1. beta-trisilicon tetranitride (space group P6$_3$/m, hexagonal), technetium at the silicon position (Tc$_{\mathrm{Si}}$), charge -2, spin 1/2, about C1 symmetry, nucleus: Tc with 5 N at 1.96 to 2.45 Å, part of the defect and with the most spin: PBEsol on HSE06 geometries (remark: transition-metal guests' couplings missed their lab check; the orbital term is left out, and may be large) ⁹⁹Tc Fermi contact coupling -143 MHz, technetium-99 anisotropic hyperfine coupling b (A∥ = a + 2b) -111 MHz